Q: What does HSE06 give for MoNTi (P4/nmm, No. 129)?
A: The cell volume per atom is 11.6 A^3/atom.